Computed values

[rev-vdW-DF2] NH* + O* → OH* + N* on Mo5Si3 (110), Si-terminated surface (remark: not checked against measurements): energy change of the surface reaction, each species adsorbed on its own = 0.95 eV
[harmonic transition-state theory on r²SCAN+rVV10//rev-vdW-DF2] AlH(CH3)2I* + ScI2* → AlH(CH3)I* + Sc(CH3)I2* step on the (111) surface of Al3Sc with mixed Al/Sc termination (remark: the same calculation in rev-vdW-DF2 missed its lab check on barriers; close to its periodic image, so may depend on the cell's size; only an estimate, as no saddle converged): log10 of the forward rate coefficient in s⁻¹ per surface site at 200 °C, for unit coverages of the reactants = 11.2, log10 of the forward rate coefficient in s⁻¹ per surface site at 300 °C, for unit coverages of the reactants = 11.6, log10 of the forward rate coefficient in s⁻¹ per surface site at 400 °C, for unit coverages of the reactants = 11.8, log₁₀(k_−1/s⁻¹), reverse step, per site with θ = 1 for each reacting adsorbate, T = 300 °C = 8.7
[r²SCAN] CoSi2 (Fm-3m), substrate-free layer, 0.61 nm thick, parallel to the (111) plane, 6 atomic layers thick, terminated on each side by Si 0.77 Å above the next Co plane before relaxation, ordered top-side O adsorption at 8.2×10¹⁴ atoms/cm², [1-21] transport at 300 K (remark: not checked against measurements): ballistic electrical conductance per unit transverse length = 6.95 G₀/nm, Sharvin conductance per unit area = 0.878 ×10¹⁵ S/m², area-normalized ballistic conductance relative to bulk = 1.08, conductivity relative to bulk at the same constant relaxation time = 0.692, G_bal/G_bal,clean along the same crystal direction = 0.847
[optB88-vdW//r²SCAN+rVV10] wz-CoO(0001) with 5.7 bridging OH nm⁻², as a model of the native oxide on cobalt, ethanol adsorbed, cell footprint 1.40 nm² (remark: not checked against measurements; includes a rearrangement of the surface; this method nearly closes the oxide's gap): molecular adsorption energy (negative if bound) = -1.18 eV
[PBEsol] a 3-atom Sb cluster on graphene, lowest form found, unreacted with the surface (remark: the same calculation in r2SCAN+rVV10 missed its lab check): energy gain per atom on clustering of isolated adatoms (positive if clustering is favourable) = 2.04 eV, energy required to detach a single atom from the cluster onto the bare surface as an isolated adatom = 2.62 eV, E_bind per atom, free-atom reference (positive = stable) = 2.09 eV
[binary-encounter-Bethe (BEB) theory on Hartree-Fock orbitals with an ωB97M-V threshold] gaseous MoCp2F2, name: bis(cyclopentadienyl)difluoromolybdenum (remark: not checked against measurements; Hartree-Fock's electronic state may differ from DFT's): electron-impact total ionization cross section (TICS) at 50 eV = 24.8 Å², electron-impact total ionization cross section (TICS) at 70 eV = 26.9 Å², electron-impact total ionization cross section (TICS) at 100 eV = 26.8 Å², electron-impact total ionization cross section (TICS) at 200 eV = 22.1 Å², electron-impact total ionization cross section (TICS) at 500 eV = 13.3 Å², electron-impact total ionization cross section (TICS) at 1000 eV = 8.19 Å²
[PBEsol] Sr-site-substituted SrTiO3 in the perovskite structure (3 Ba per 4 f.u.), lowest arrangement found, (001) film clamped to the lattice of LaNiO3, space group P4mm, pseudocubic axes a ≤ b (remark: not checked against measurements; for one orientation of the dopants): lattice constant a = 3.796 Å, lattice parameter b = 3.796 Å, length of lattice vector c = 4.325 Å, cell volume per formula unit = 62.31 Å^3, average M–X–M angle between connected octahedra = 168.3 deg
[PBE0-D3(BJ)] gas-phase reaction ZrF4 + H2S → ZrF3(SH) + HF: modulus of the imaginary harmonic frequency of the transition structure = 439 cm-1, breaking S-H bond length in the transition state = 1.651 Å, breaking Zr-F bond length in the transition state = 2.187 Å, TS F-H bond distance (bond being made) = 1.137 Å, TS Zr-S bond distance (bond being made) = 2.669 Å
[harmonic transition-state theory on optB88-vdW//rev-vdW-DF2] reaction Cu(iPr-amd)* → Cu* + iPr-amd* on Al-terminated θ-CuAl2(001) precovered with 15.9 Al per nm², 1.83 nm² cell, iPr-amd: N,N'-diisopropylacetamidinate (remark: the same calculation in rev-vdW-DF2 missed its lab check on clean surfaces' barriers; the barrier may be too high, as the path starts above the reactants' lowest state; the saddle has no imaginary mode on a rigid slab; may be too fast, as any rise to the separated fragments isn't counted): log10(k_f/s⁻¹) at 200 °C = 9.6, log10(k_f/s⁻¹) at 300 °C = 10.2, log10(k_f/s⁻¹) at 400 °C = 10.7, reactive sticking coefficient at 300 °C (log10) = 0.0
[r²SCAN] amorphous InGaZnO4 (cooled at 3 K/ps), O atom (bonded to 1 Ga and 3 Zn; 3.16 Å from the defect) at an O vacancy holding one H (charge +1; as H on metal; the missing O was bonded to 2 Ga and 1 Zn; nearest metals Ga at 1.7 Å, Zn at 1.8 Å, Ga at 2.1 Å, Zn at 3.6 Å and In at 3.6 Å) (remark: not checked against measurements; a learned potential made the glass; includes a lasting rearrangement of the glass; without the cell's charged background, about 0.2 eV higher per unit of positive charge; with the core hole its sign may differ): initial-state O 1s binding energy relative to the average for oxygen in the defect-free film = 0.33 eV, initial-state ΔBE(O 1s) vs. the same atom without the defect = 0.00 eV
[rev-vdW-DF2] Ru(0001) with adsorbed cyclo-C(C)CCHCHCH: net charge of the adsorbed species by Bader analysis = -0.99 e, work function change upon adsorption at one adsorbate per 1.02 nm² = -0.49 eV, ω_max of the adsorbate (harmonic) = 3107 cm-1
[rev-vdW-DF2] unmodified tungsten (110), ordered monolayer of the carboxylic acid C9H18O2 (R-COOH → RCOO* + ½ H2, R = octyl), molecules packed at 4.72 per nm², 1 to a cell (remark: this kind of calculation missed its lab check): monolayer thickness d between the uppermost atoms of the uncoated substrate and of the molecules, neglecting H = 11.3 Å
[DD-r²SCAN] MgO (Fm-3m), P at the O position, N↑ − N↓ equivalent to 1 μB at q = +4 and 0 μB at q = +3 (remark: it has rearranged away from the named sites; one charge is never the lowest (negative U); an unsure charge correction; such barriers missed their lab check, and real ones can be far lower): classical hole trapping barrier from configuration-coordinate potential energy curves, defect charge +3 before capture = 0.24 eV, Marcus barrier for hole capture in charge state +3 = 0.20 eV
[HSE06] interstitial H near the interface of HfO2/SiO2 on Si(110), 2.7 Å into the amorphous SiO2 from interface 3, the second interface of SiO2 with HfO2, bonded to 1 O at charge +1, bonded to 1 Hf at charge -1 (remark: one site in one model; its depth differs with its charge): total spin moment in charge state -1 = 0.00 Bohr magnetons, nearest-neighbour distance of the H atom (H–Hf), q = -1 = 1.838 Å, Q(H) from IAO analysis, charge state -1 = -0.33 e
[r²SCAN-D4//PBE0-D3(BJ)] gas-phase reaction AsH2(OEt) → AsH + EtOH (remark: not checked against measurements; the products need a change of spin): ΔH‡ (298 K), one step = 200.0 kJ mol⁻¹
[rev-vdW-DF2] Si2H6 on Mo(111) (remark: this method missed its lab check; some starts fell apart, so it may be short-lived): ΔE_ads (negative for stable adsorption) = -2.02 eV, formation energy ΔE_f with respect to gaseous SiH4 and H2 = -1.91 eV
[ωB97M-V//ωB97X-D3(BJ)] gas-phase fragmentation of precursor ion ZrO(OH)⁺ to product ion ZrO⁺ and neutral OH (remark: not checked against measurements): reaction energy for dissociation at 0 K = 5.17 eV
[r²SCAN+rVV10] MoS2 (P6_3/mmc), 2H, uniaxial tensile stress along [2-1-10]: tensile Cauchy stress σ at a strain of 1% = 2.06 GPa, tensile Cauchy stress σ at a strain of 2.5% = 4.87 GPa, tensile Cauchy stress σ at a strain of 5% = 8.82 GPa, tensile Cauchy stress σ at a strain of 7.5% = 12.0 GPa, tensile Cauchy stress σ at a strain of 10% = 14.5 GPa, tensile Cauchy stress σ at a strain of 12.5% = 16.2 GPa
[rev-vdW-DF2] Ti(CH3CH(CH3)O)2(NH) adsorbed on N/Ti-terminated TiN(100): largest C-O bond length inside the adsorbate = 1.43 Å, d(Ti–N) in the adsorbate = 1.83 Å
[LDA] rs-GaN with 25 cation% In, cell and ions relaxed to zero stress, single Ga36In12N48 SQS cell (remark: the same calculation in r2SCAN+rVV10 missed its lab check): ΔE relative to wurtzite = 772.7 meV per formula unit
[r²SCAN] P42/mnm phase of SnO2 in which niobium substitutes for 3.12% of the tin atoms (8.6×10²⁰ dopants per cm³), neutral dopants in a periodic supercell, undoped r2SCAN lattice parameters, without SOC (remark: not checked against measurements; its carriers are neither clearly free nor bound): mean energy of the second-lowest majority-spin Nb d level in the conduction band (above the valence band edge) = 3.88 eV, bottom of the second-lowest majority-spin Nb d level in the conduction band (above the valence band edge) = 3.69 eV, top of the second-lowest majority-spin Nb d level in the conduction band (above the valence band edge) = 4.08 eV, filling of the second-lowest majority-spin Nb d level in the conduction band = 0.0 %, share on Nb of the second-lowest majority-spin Nb d level in the conduction band = 67 %
[LAK with a full core hole on r²SCAN geometries] In-Ga-O in the amorphous phase (In:Ga at. ratio 1:1), O atom (neighbours Ga at 1.84 Å (which has 4 O), In at 2.03 Å (5 O), In at 2.21 Å (6 O)), defect-free melt-quenched model 2, after rearrangement to a lower-energy configuration, 1 eV broadening, energies calibrated against the measured peak of ZnO (remark: such values missed their lab check; a learned potential made the glass): photon energy at which the O K-edge absorption cross section first reaches 0.25 Mb = 531.75 eV, E_centroid (O K-edge XAS, 528–548 eV) = 538.24 eV, O K-edge XAS peak position (1st of 2 peaks) = 535.3 eV, O K-edge XAS peak position (peak 2 of 2) = 544.7 eV
[PBEsol] Mn at the Σ5 (210)[001] symmetric tilt grain boundary of Rh (fcc), substituted for Rh, areal solute concentration 1.24 atoms/nm²: magnetic moment at the Mn solute site = 3.62 Bohr magnetons
[r²SCAN] amorphous oxide with a metal composition of In:Ga:Zn = 1:4:1, Ga atom (with a share of the trapped electrons; neighbours O at 1.86, 1.91 and 1.97 Å; nearest metal Ga at 2.44 Å; 1.61 Å from the defect) at an O vacancy holding one H (charge -1; as H on metal; the missing O was bonded to 3 Ga; nearest metals Ga at 1.5 Å, Ga at 1.6 Å, Ga at 2.1 Å, Ga at 2.7 Å and Ga at 3.4 Å) (remark: a learned potential made the glass; metals trap two of the electrons, and in HSE06 such forms are almost never as stable as charge +1): excess s-electron population in the atomic sphere over that of the same atom in the absence of the defect = 0.10
[r²SCAN ΔSCF on r²SCAN+rVV10 geometries] amorphous Al2O3 bearing 7.2 fluorine atoms per square nanometer, Si atom (bonded to N and 3 C) of intact adsorbed SiMe3(NMe2), surface concentration Γ = 0.90 nm⁻² (remark: its lab check passed, but had no case like this; one small patch, and a learned potential made the glass; the surface is metastable, as it has a lower form; a bond of the surface opens): Si 2p3/2 core ionization energy (relative to the vacuum level of the surface with no adsorbate, calibrated using one experimental peak) = 107.34 eV
[ωB97M-V//ωB97X-D3(BJ)] gas-phase dissociative ionization e⁻ + SbH2(SMe) → SbH(SMe)⁺ + H + 2 e⁻ (remark: not checked against measurements): thermodynamic energy threshold E_thr at 0 K = 10.10 eV
[r²SCAN on r²SCAN+rVV10 geometries] amorphous SiO2, reaction Si-O + HF → Si-F + H-O of one molecule with one Si-O bond, at one 1.63 Å bond picked for a low transition state, with the attacked Si bonded to 4 O, and the leaving O to 2 Si at an angle of 125° to the bond (remark: not checked against measurements; a learned potential made the glass): reactant complex energy with respect to the isolated molecule and the empty glass = -0.31 eV
[ωB97M-V//ωB97X-D3(BJ)] gas-phase fragmentation of precursor ion BH3(AsH3)⁺ to product ion BH3⁺ and neutral AsH3 (remark: not checked against measurements): reaction energy for dissociation at 0 K = 2.95 eV
[HSE06] c-Si, complex of In at a substitutional site and Al at a substitutional site, ground-state configuration in each charge state: formation enthalpy change ΔH_f of the defect (q = -1, E_F = E_VBM) at -1.5% hydrostatic volumetric strain = 155 meV, formation enthalpy change ΔH_f of the defect (q = -1, E_F = E_VBM) at +1.5% hydrostatic volumetric strain = -153 meV, formation energy relative to the unstrained crystal at -2% biaxial strain in the (001) plane, most stable orientation, defect charge -1, Fermi energy at the valence band edge = 132 meV, formation energy relative to the unstrained crystal at +2% biaxial strain in the (001) plane, most stable orientation, defect charge -1, Fermi energy at the valence band edge = -450 meV, change in defect formation energy at -1% strain under uniaxial stress along [110] for charge state -1, most favorable orientation, Fermi level at the VBM = -49 meV, change in defect formation energy at +1% strain under uniaxial stress along [110] for charge state -1, most favorable orientation, Fermi level at the VBM = -129 meV
[r²SCAN+rVV10 on rescaled rev-vdW-DF2 geometries] hafnium substituted for one ruthenium atom 2.2 Å beneath the CsCl-type RuSi(110) surface terminated by both ruthenium and silicon (remark: the same calculation in rev-vdW-DF2 missed its lab check on pure metals): substitution energy E_sub (Hf on the Ru site, elemental solid reference states) = 1.10 eV, E_seg (vs. equivalent site 4.2 Å deep, negative when this site is preferred) = -0.92 eV
[ωB97X-D3(BJ)] the gas-phase oxidative addition Ru(chd)(CO)2 + CH4 → RuH(CH3)(chd)(CO)2, chd: 1,3-cyclohexadiene: Hirshfeld charge of Ru in the first reactant = 0.30 e, second reactant's reacting C–H bond length = 1.10 Å, Mayer bond index for the C-H bond that reacts in the second reactant = 1.00, C Hirshfeld charge (reactant 2) = -0.17 e
[r²SCAN] beta-Si3N4 (P63/m), Mg on Si's site next to Si on N's site, charge 0, Cs symmetry, local vibrational mode: the only one, mostly of atoms other than the defect's Si, in a phonon gap: modal KE fraction (N neighbour, 1.87 Å from defect Si) = 0.34, modal KE fraction (N neighbour, 2.00 Å from defect Si) = 0.10, modal KE fraction (N neighbour, 1.99 Å from defect Si) = 0.10, fractional contribution of a nearby silicon atom to the kinetic energy of the mode (greater of 2 such contributions) = 0.07, squared amplitude of the normalized mass-weighted eigenvector on a nearby Si atom (smaller value of 2 such atoms) = 0.06